Computed values

[r²SCAN] orthorhombic Ba2 Ga1 Ir2 Mg1 (Ibam): main component Vzz of the EFG tensor at Ba = -1.47 ×10²¹ V/m², asymmetry parameter of the electric field gradient at Ba = 0.70, magnitude of CQ(Ba) = 8.41 MHz, highest NQR transition frequency for Ba = 4.54 MHz, main component Vzz of the EFG tensor at Mg = 0.41 ×10²¹ V/m², asymmetry parameter of the electric field gradient at Mg = 0.02